First-principles data

compound, space group, system, theory, remark, result
orthorhombic Mg2ZnS2Se, "Cmc21, No. 36", "(110) slab, slab thickness = 12.0 Å", LDA, -, IP 6.55 eV
orthorhombic In3AlP2Sb2, "Fmm2, No. 42", "neutral interstitial antimony, 32-atom cell, chemical potentials of the pure elements", r2SCAN, -, defect formation enthalpy ΔHf 3.10 eV
W4Sn2TeS7Se4, P1, middle pair, optB88-vdW, doubtful: it includes the strain energy of another functional's geometry, pairwise interaction energy ΔE_int (positive = repulsive) 0.183 eV
hexagonal BaSi2, "P6/mmm, No. 191", "gold incorporated on the silicon sublattice, 6.25% Au doping", PBEsol, -, electronic density of states near the Fermi level (within about 0.4 eV) 0.464 states/eV per atom
monoclinic FeBi2HfO6, "P21/c, No. 14", -, PET-OMat-S (machine-learned potential), -, atomic volume 13.5 Å³ per atom
Pt2AgTe3, P-3m1, "(0001) surface, 15.5 Å film", HSE06, -, IP 4.90 eV
tetragonal CuGaBr4, "I-4, No. 82", "tin incorporated on the gallium sublattice, 20% Sn doping", r2SCAN+rVV10, doubtful: it relaxed to a cell whose proportions differ from the given one's by over 8%, total magnetic moment per cell 1 Bohr magnetons; largest on-site spin moment 0.164 Bohr magnetons
hexagonal Pt2Si3, "P63/mmc, No. 194", "rhodium incorporated on the platinum sublattice, 25% Rh doping", PBEsol, -, electronic density of states near the Fermi level (within about 0.4 eV) 0.279 states/eV per atom
tetragonal HfGeO4, "I41/amd, No. 141", -, optB86b-vdW, doubtful: it includes the strain energy of another functional's geometry, enthalpy of formation -2.75 eV atom⁻¹
hexagonal MoAl5, "P6322, No. 182", "sodium incorporated on the aluminum sublattice (site 1 of 3), substituted fraction x = 1/40", LDA, doubtful: it includes the strain energy of another functional's geometry, substitution energy E_sub 2.00 eV
trigonal MgPb2S2Se, "P-3m1, No. 164", "neutral antisite selenium on the lead sublattice, 24-atom cell, chemical potentials of the pure elements", LDA, doubtful: it includes the strain energy of another functional's geometry, defect formation enthalpy ΔHf 2.15 eV
Hf2CSn, R3m, -, PBEsol, -, electronic density of states near the Fermi level (within about 0.4 eV) 0.334 states/eV per atom
orthorhombic RbCuO2, "Cmcm, No. 63", "(100) slab, slab thickness = 4.9 Å", HISS, -, IP 4.88 eV
LaTl2P2S7, C2/m, "neutral Cu interstitial, 24-atom cell, from the pure elements", LDA, doubtful: it includes the strain energy of another functional's geometry, defect formation enthalpy ΔHf 0.89 eV
rhombohedral Fe2Co2Pt, "R3m, No. 160", "neutral antisite platinum on the iron sublattice (next to 6 Co and 6 Fe), 35-atom cell, chemical potentials of the pure elements", PET-OMat-S (machine-learned potential), -, defect formation enthalpy ΔHf -0.61 eV
tetragonal Cs2GeF2Br4, "I4/mmm, No. 139", -, r2SCAN, doubtful, reciprocal of the direction-averaged inverse hole effective mass 1.155 m_0
orthorhombic HfIrAl2, "Cmcm, No. 63", "ruthenium incorporated on the iridium sublattice, substituted fraction x = 1/8", HSE06, -, electronic density of states near the Fermi level (within about 0.4 eV) 0.373 states/eV per atom
TaSn3Te4S2Se2, Pm, -, mTASK, -, electronic density of states near the Fermi level (within about 0.4 eV) 0.222 states/eV per atom
tetragonal Nb3In, "P4/mmm, No. 123", "(110) slab, slab thickness = 12.0 Å", LDA, -, electronic density of states near the Fermi level (within about 0.2 eV) 0.898 states/eV per atom
hexagonal Ru5Pt, "P-6m2, No. 187", "(11-20) slab, slab thickness = 5.4 Å", HSE06, -, electronic density of states near the Fermi level (within about 0.2 eV) 0.801 states/eV per atom
Hf3Ti3TeS5Se6, P31m, middle pair, rVV10, -, electronic density of states near the Fermi level (within about 0.4 eV) 0.307 states/eV per atom
monoclinic Mn2CoPtNi8, "P2/m, No. 10", -, r2SCAN, -, cell length a 5.079 Å; b lattice parameter 3.571 Å; unit-cell parameter c 8.012 Å; angle β between the conventional lattice vectors a and c 108.2 degrees
tetragonal Fr5HF4, "I4/m, No. 87", "(100) slab, slab thickness = 9.7 Å", r2SCAN, -, calculated energy band gap 2.61 eV
Ru2SbAsS2, P21, -, evGW@r2SCAN, -, calculated energy band gap 1.61 eV
orthorhombic Ra2PdO3, "Immm, No. 71", "(001) slab, slab thickness = 20.2 Å", HSE06, -, electron affinity (EA) 1.32 eV
trigonal Sn2GeBr6, "P-31m, No. 162", -, rev-vdW-DF2, -, atomic volume 32.6 Å³ per atom
KTiS2, R3m, -, PBEsol, -, atomic volume 19.8 Å³ per atom
monoclinic La3GaO, "C2/m, No. 12", "(010) slab, slab thickness = 8.7 Å", r2SCAN, -, nearest-neighbor distance averaged over all atoms 2.557 Å; film thickness t from the outermost nuclear positions 6.931 Å; minimum distance between any two atoms 2.253 Å
Pd7AlGe2, I4/mmm, "(100) surface, 4.0 Å film", HSE06, doubtful: it includes the strain energy of another functional's geometry, surface energy γ 1.28 J m-2
α-cristobalite SiO2, P41212, "neutral Si interstitial, 24-atom cell", PBEsol, -, R(589 nm) 6.443 %; RI at 589 nm 1.680; optical constant k at λ = 589 nm 0.000; RI at 193 nm 1.730; optical constant k at λ = 193 nm 0.263
tetragonal Cs2AgBiCl6, "I4/m, No. 87", "(100) slab, slab thickness = 7.5 Å", PBEsol, -, electron affinity (EA) 3.63 eV
trigonal Pd2Si, "P31m, No. 157", "cadmium incorporated on the palladium sublattice (11-fold site), substituted fraction x = 1/18", r2SCAN, -, electronic density of states near the Fermi level (within about 0.4 eV) 0.157 states/eV per atom